Simulation summary

| Crystal | Space group | experiment | Method | Result |
|---|---|---|---|---|
| Pt2PdCu3 | P4/mmm, tetragonal | - | MACE-MPA-0 (machine-learned potential) | shear modulus (Hill average) 53.96 GPa; Young's modulus (Hill average) 145.3 GPa; elastic constant C11 245.7 GPa; elastic constant C12 86.43 GPa; elastic constant C13 146.9 GPa; elastic constant C33 169.3 GPa |
| K2MgZrSe4 | P2/m | - | PET-MAD-S 1.6 (machine-learned potential) | shear modulus (Hill average) 25.71 GPa; Young's modulus (Hill average) 64.09 GPa; highest zone-centre vibration of the computed cell 263.3 cm⁻¹; Poisson's ratio (Hill average) 0.246; longitudinal speed of sound in a polycrystal 4.348 km/s; transverse speed of sound in a polycrystal 2.522 km/s |
| IrPTe | Pmn21, orthorhombic | - | PBEsol | shear modulus (Hill average) 91.47 GPa; Young's modulus (Hill average) 231.5 GPa; Poisson's ratio (Hill average) 0.265; longitudinal speed of sound in a polycrystal 5.287 km/s; transverse speed of sound in a polycrystal 2.988 km/s |
| NaLi2Sc6Nb3N12 | Fmm2, orthorhombic | - | PBEsol | shear modulus (Hill average) 115.1 GPa; Young's modulus (Hill average) 280.0 GPa; highest zone-centre vibration of the computed cell 754.3 cm⁻¹; energy of mixing from LiSc2NbN4 and NaSc2NbN4 in the Fmm2 structure -0.091 meV/atom; Poisson's ratio (Hill average) 0.217; longitudinal speed of sound in a polycrystal 8.144 km/s |
| Ca2MgSbBi | Cmc21 | - | PBEsol | shear modulus (Hill average) 23.23 GPa; Young's modulus (Hill average) 57.24 GPa; Poisson's ratio (Hill average) 0.232; longitudinal speed of sound in a polycrystal 3.680 km/s; transverse speed of sound in a polycrystal 2.174 km/s; elastic Debye temperature 232.3 K |
| As7P | P1 | - | r2SCAN+D3(BJ) | shear modulus (Hill average) 18.82 GPa; Young's modulus (Hill average) 47.30 GPa; energy of mixing from P and As in the Cmce structure 13.44 meV/atom; Poisson's ratio (Hill average) 0.256 |
| Nb4InB2P | P-6m2, hexagonal | - | PET-OMAD-S (machine-learned potential) | shear modulus (Hill average) 95.14 GPa; Young's modulus (Hill average) 237.5 GPa; elastic constant C11 261.7 GPa; elastic constant C12 95.76 GPa; elastic constant C13 107.8 GPa; elastic constant C33 269.8 GPa |
| Cd2TaNbO7 | Cm | - | SevenNet-l3i5 (machine-learned potential) | shear modulus (Hill average) 25.78 GPa; Young's modulus (Hill average) 70.96 GPa; highest zone-centre vibration of the computed cell 871.0 cm⁻¹; energy of mixing from Cd2Nb2O7 and Cd2Ta2O7 in the C2/m structure -0.549 meV/atom; Poisson's ratio (Hill average) 0.377; longitudinal speed of sound in a polycrystal 4.767 km/s |
| Ti2Co2Pd | P4/mbm | - | EAM (force field) | shear modulus (Hill average) 35.63 GPa; Young's modulus (Hill average) 98.17 GPa; elastic constant C11 155.9 GPa; elastic constant C12 120.0 GPa; elastic constant C13 124.8 GPa; elastic constant C33 154.0 GPa |
| TiNb3Co8Al4 | Pm-3m, cubic | - | MACE-MPA-0 (machine-learned potential) | shear modulus (Hill average) 72.97 GPa; Young's modulus (Hill average) 196.2 GPa; highest zone-centre vibration of the computed cell 344.4 cm⁻¹; energy of mixing from TiCo2Al and NbCo2Al in the Fm-3m structure -4.021 meV/atom; Poisson's ratio (Hill average) 0.345; longitudinal speed of sound in a polycrystal 6.485 km/s |
| PbMn2I6 | C2/m, monoclinic | - | rVV10 | shear modulus (Hill average) 8.27 GPa; Young's modulus (Hill average) 21.68 GPa; largest spin moment on one atom 4.531 μB; Poisson's ratio (Hill average) 0.310 |
| ordered Zr0.5Ti1.5Ni2InSb | C2, monoclinic | - | PET-OMat-S (machine-learned potential) | shear modulus (Hill average) 63.45 GPa; Young's modulus (Hill average) 160.1 GPa; highest zone-centre vibration of the computed cell 253.8 cm⁻¹; energy of mixing from Ti2Ni2InSb and Zr2Ni2InSb in the I-42d structure 12.46 meV/atom; Poisson's ratio (Hill average) 0.261; longitudinal speed of sound in a polycrystal 5.204 km/s |
| Au4Ag3 | Immm, orthorhombic | - | EAM (force field) | shear modulus (Hill average) 33.68 GPa; Young's modulus (Hill average) 93.67 GPa; Poisson's ratio (Hill average) 0.391; longitudinal speed of sound in a polycrystal 3.454 km/s; transverse speed of sound in a polycrystal 1.463 km/s; elastic Debye temperature 192.4 K |
| Rb3LuF6 | C2/m | - | PBEsol | shear modulus (Hill average) 7.23 GPa; Young's modulus (Hill average) 20.10 GPa; Poisson's ratio (Hill average) 0.390; longitudinal speed of sound in a polycrystal 3.004 km/s; transverse speed of sound in a polycrystal 1.276 km/s |
| CaMg2Al2N4 | Cm, monoclinic | - | PET-OMat-S (machine-learned potential) | shear modulus (Hill average) 79.19 GPa; Young's modulus (Hill average) 196.3 GPa; Poisson's ratio (Hill average) 0.240 |
| ordered LaAl0.25Ga0.75O3 | P-1, triclinic | - | PBEsol | shear modulus (Hill average) 88.54 GPa; Young's modulus (Hill average) 227.3 GPa; highest zone-centre vibration of the computed cell 705.2 cm⁻¹; energy of mixing from LaGaO3 and LaAlO3 in the Pnma structure 5.001 meV/atom; Poisson's ratio (Hill average) 0.283; longitudinal speed of sound in a polycrystal 6.420 km/s |
| A-type lanthanum oxide | - | Debye temperature 433 K | PET-MAD-S 1.6 (machine-learned potential) | shear modulus (Hill average) 30.87 GPa; Young's modulus (Hill average) 84.87 GPa; Poisson's ratio (Hill average) 0.375; longitudinal speed of sound in a polycrystal 4.820 km/s; transverse speed of sound in a polycrystal 2.156 km/s; elastic Debye temperature 285.6 K |
| Cd2HgS2Se | Cmc21, orthorhombic | - | SevenNet-l3i5 (machine-learned potential) | shear modulus (Hill average) 14.24 GPa; Young's modulus (Hill average) 39.00 GPa; Poisson's ratio (Hill average) 0.369; longitudinal speed of sound in a polycrystal 3.475 km/s; transverse speed of sound in a polycrystal 1.584 km/s; elastic Debye temperature 175.7 K |
| ordered Mg0.5Hg0.25Zn0.25Se | I-4, tetragonal | - | PET-OMat-S (machine-learned potential) | shear modulus (Hill average) 18.06 GPa; Young's modulus (Hill average) 48.00 GPa; highest zone-centre vibration of the computed cell 285.7 cm⁻¹; energy of mixing from Hg3ZnSe4 and Mg3ZnSe4 in the I-42m structure 4.997 meV/atom; Poisson's ratio (Hill average) 0.329; longitudinal speed of sound in a polycrystal 3.820 km/s |
| Na2SnI3Cl | Amm2, orthorhombic | - | PET-OMat-S (machine-learned potential) | shear modulus (Hill average) 6.51 GPa; Young's modulus (Hill average) 16.33 GPa; highest zone-centre vibration of the computed cell 153.7 cm⁻¹; energy of mixing from Na2SnI4 and Na2SnCl4 in the Cmmm structure 11.21 meV/atom; Poisson's ratio (Hill average) 0.253; longitudinal speed of sound in a polycrystal 2.314 km/s |
| CsCuCdSeS | C2/m, monoclinic | - | PBEsol | shear modulus (Hill average) 7.52 GPa; Young's modulus (Hill average) 20.15 GPa; highest zone-centre vibration of the computed cell 396.4 cm⁻¹; Poisson's ratio (Hill average) 0.340; longitudinal speed of sound in a polycrystal 2.466 km/s; transverse speed of sound in a polycrystal 1.215 km/s |
| SnPt3S4Se4 | Cm, monoclinic | - | PET-OMat-S+D3(BJ) (machine-learned potential) | shear modulus (Hill average) 26.27 GPa; Young's modulus (Hill average) 66.34 GPa; Poisson's ratio (Hill average) 0.263 |
| LiYS2 | R-3m, rhombohedral | - | PBEsol | shear modulus (Hill average) 32.37 GPa; Young's modulus (Hill average) 80.49 GPa; Poisson's ratio (Hill average) 0.243; longitudinal speed of sound in a polycrystal 5.309 km/s; transverse speed of sound in a polycrystal 3.092 km/s; elastic Debye temperature 378.7 K |
| PbSb2O6 | P-31m | - | MACE-MPA-0 (machine-learned potential) | shear modulus (Hill average) 43.26 GPa; Young's modulus (Hill average) 111.5 GPa; elastic constant C11 202.8 GPa; elastic constant C12 90.24 GPa; elastic constant C13 45.81 GPa; elastic constant C33 96.79 GPa |